Computed values

According to PBEsol, SnSc6Te4S (C2/m) (remark: without LO-TO splitting) has a highest zone-center phonon frequency of 340 cm⁻¹.

According to PBEsol, Co2RhMgC (P4/mmm) has a transverse speed of sound in a polycrystal of 3.930 km/s and an elastic Debye temperature of 581.2 K.